DFT results

an antiparallel bilayer of PtS2 with its upper layer shifted 5/12 of the cell's long diagonal from AbC CbA stacking, under a vertical pressure of 2 GPa, sites lettered from the bottom, anions in capitals, AbC AcB is at 1/3
functional: r2SCAN+rVV10
remark: not checked against measurements
energy (enthalpy) with respect to AbC AcB stacking: 22.30 meV per unit cell
d_int (distance between the layers' facing atomic planes): 2.748 angstrom
electrostatic potential of the top vacuum region relative to the bottom one: 90.3 mV

2L SnS2 (antiparallel, AbC CbA), layers pressed together at 2 GPa, registry given from bottom to top, anions as capital letters
functional: LDA
remark: not checked against measurements
energy (enthalpy) with respect to AbC AcB stacking: 195.59 meV per unit cell
d_int (distance between the layers' facing atomic planes): 3.346 angstrom

antiparallel bilayer ZrSe2 halfway between the AbC AcB and AbC BaC stackings, layers pressed together at 4 GPa, registry given from bottom to top, anions as capital letters
functional: optB86b-vdW
remark: not checked against measurements; sensitive to the choice of valence shells
energy (enthalpy) with respect to AbC AcB stacking: 36.45 meV per unit cell
d_int (distance between the layers' facing atomic planes): 2.787 angstrom

antiparallel bilayer HfS2 halfway between the AbC AcB and AbC BaC stackings, layers pressed together at 2 GPa, registry given from bottom to top, anions as capital letters
functional: rev-vdW-DF2
remark: not checked against measurements; sensitive to the choice of valence shells
energy (enthalpy) with respect to AbC AcB stacking: 22.57 meV per unit cell
d_int (distance between the layers' facing atomic planes): 2.874 angstrom

2L PtSe2 (antiparallel, AbC CbA), layers pressed together at 1 GPa, registry given from bottom to top, anions as capital letters
functional: LDA
remark: not checked against measurements
energy (enthalpy) with respect to AbC AcB stacking: 214.24 meV per unit cell
d_int (distance between the layers' facing atomic planes): 3.515 angstrom